First-principles data

At the DFT (r2SCAN) level, Au1 Ca4 Ga1 (P4/mmm) (at the lattice parameters of Sr4AuGa) shows a c-axis resistivity–mean free path product of 33.37 10⁻¹⁶ Ω m². According to DFT (PBEsol), Cd1 Ga2 Se2 Te2 (C2) has a lowest optical phonon frequency at Γ (imaginary shown as negative) of 51.72 1/cm. At the DFT (PBEsol) level, Au1 Li4 (I4/mmm) (at the lattice parameters of AuMg4) shows a density of states N(E) averaged over approximately E_F ± 0.2 eV of 0.386 states/eV per atom. According to optPBE-vdW, Al1 Mn1 (Pm-3m) (remark: without LO-TO splitting) has a highest Γ-point phonon frequency of 327 1/cm.